Simulation summary

According to r²SCAN ΔSCF on r²SCAN+rVV10 geometries, a surface Ni atom (bonded to 5 Si, and to Ga of the adsorbate; 0.1 Å below the adsorbate-free surface's top heavy atom) beside intact adsorbed GaMe3 on bare NiSi(010), in the setting Pnma, whose b is the shortest axis (coverage 0.89 per nm²) (remark: its lab check passed, but had no case like this; the thin slab distorts; the surface is metastable, as it has a lower form; at best metastable, as a reacted form is lower) has a Ni 2p3/2 binding energy shift relative to the substrate peak of -0.59 eV, an initial-state part of BE(Ni 2p3/2) − BE(substrate Ni 2p3/2) of -0.57 eV and a final-state term of ΔEB(Ni 2p3/2) relative to the substrate peak of -0.02 eV.